First-principles data

Compound & Case & Method & Remark & Result \\
\hline
hydroxylated m-ZrO2(-111), bridging OH coverage 4.5 nm⁻² & reaction O-H* + Zr(NMe2)4 → O-Zr(NMe2)3* + HNMe2 (Zr(NMe2)4 = tetrakis(dimethylamido)zirconium) at a full inhibitor layer of aniline (bound by aniline + OH* → C6H6N* + H2O; 2.3 per nm²), less one molecule per cell,, surface cell area 1.33 nm², p = 10 Pa & transition-state theory on r2SCAN+rVV10 & not checked against measurements; other bonds change too; with estimated vibrations & Arrhenius activation energy for reaction from the adsorbed state (250 °C) 0.01 eV; log10(ν / s⁻¹) of the reaction out of the adsorbed state at 250 °C 13.1; log10[k(250 °C)/s⁻¹] for the adsorbed precursor state reacting 12.9; log10 of the back-reaction rate constant in s⁻¹ at 250 °C 12.4; base-10 logarithm of the reactive sticking coefficient, 250 °C 0.0 \\
chlorinated m-HfO2(-111) (2.3 terminal Cl/nm², 6.9 bridging Cl/nm²) & reaction Cl* + Hf(OtBu)4 → OtBu* + HfCl(OtBu)3 (Hf(OtBu)4 = tetrakis(tert-butoxo)hafnium), surface cell area 1.31 nm², p = 10 Pa & transition-state theory on r2SCAN+rVV10 & this method missed its lab check on sticking probabilities; a higher saddle may lie on the way; crowded by its periodic images; includes the strain of a crowded layer & Arrhenius activation energy for reaction from the adsorbed state (250 °C) 2.30 eV; log10(ν / s⁻¹) of the reaction out of the adsorbed state at 250 °C 8.7; log10[k(250 °C)/s⁻¹] for the adsorbed precursor state reacting -13.5; log10 of the back-reaction rate constant in s⁻¹ at 250 °C -13.2; base-10 logarithm of the reactive sticking coefficient, 250 °C -24.3 \\
clean W(110) & H2O adsorbed on a full inhibitor layer of ethanethiol (bound by EtSH → C2H5S* + ½ H2; 6.1 per nm²), surface cell area 1.48 nm², p = 10 Pa & transition-state theory on optB88-vdW//r2SCAN+rVV10 & r2SCAN+rVV10 missed its lab check on layers' densities and losses & log10 of the fractional coverage of physisorbed or chemisorbed intact molecules in equilibrium with the gas at 250 °C, not counting reactions -7.7 \\
clean Ru(10-10) & reaction Hf(NMe2)4 → Hf(NMe2)3* + NMe2* (Hf(NMe2)4 = tetrakis(dimethylamido)hafnium), A = 0.92 nm² per cell & r2SCAN+rVV10 & this method missed its lab check on barriers; crowded by its periodic images; r2SCAN+rVV10's magnetism here may be an artefact & transition-state energy relative to the separated reactants -4.01 eV \\